Simulation summary

r2SCAN+rVV10 run on freestanding (001)-oriented ZrO2 thin film 6 cation layers thick, cut from the ferroelectric orthorhombic Pca2_1 phase, polar c axis, 1 × 2 in-plane cell, 2 OH⁻/H⁺ pairs (OH⁻ added to the positive face, H⁺ to the negative face), Ta_Zr and N_O co-doping at 1 and 1 per 53 Å² cell, dopants at the negative face in its outermost cation layer (remark: not checked against measurements) finished: shortest distance from Ta to N = 3.93 Å, mean change in the bond vectors far from the dopants = 0.00 Å